Simulation summary

CuPd4Ni4 [I4/mmm, #139] by r2SCAN meta-GGA -> mean atomic volume 12.7 A^3/atom
Mn2NiCa6LiO12 [R32, #155] by r2SCAN meta-GGA -> mean atomic volume 11.3 A^3/atom
La4Co5Ru [C2/m] by DFT (PBEsol) -> mean atomic volume 18.6 A^3/atom
AgBiCd2S4 [Cmmm] by r2SCAN meta-GGA -> mean atomic volume 21.2 A^3/atom
V4Sr3O12 [Im-3m, #229] by r2SCAN meta-GGA -> mean atomic volume 11.4 A^3/atom
Mn2Ge [Fm-3m, #225] by r2SCAN meta-GGA -> mean atomic volume 17.7 A^3/atom
ZrLa2CaSe6 [Pnnm, #58] by r2SCAN meta-GGA -> mean atomic volume 26.3 A^3/atom
Pd5V [P4/mmm, #123] by r2SCAN meta-GGA -> mean atomic volume 14.7 A^3/atom
Au4NiS3 [Pm, #6] by r2SCAN+rVV10 -> mean atomic volume 18.2 A^3/atom
Mg5B4 [Immm, #71] by r2SCAN meta-GGA -> mean atomic volume 13.4 A^3/atom
Sn3Co3As4 [C2, #5] by r2SCAN+rVV10 -> mean atomic volume 17.7 A^3/atom
Ba3P2F4 [P2/c, #13] by r2SCAN meta-GGA -> mean atomic volume 23.4 A^3/atom
ordered Sc0.6In0.4N [I4/mmm, #139] by r2SCAN meta-GGA -> mean atomic volume 11.9 A^3/atom
ordered Sn0.25Ge0.5Si0.25 [I-42d, #122] by r2SCAN meta-GGA -> mean atomic volume 24.6 A^3/atom
Be2Zn3O5 [P21/c, #14] by r2SCAN meta-GGA -> mean atomic volume 9.8 A^3/atom
Ga2ZnAs2 [P-3m1, #164] by r2SCAN+rVV10 -> mean atomic volume 21.4 A^3/atom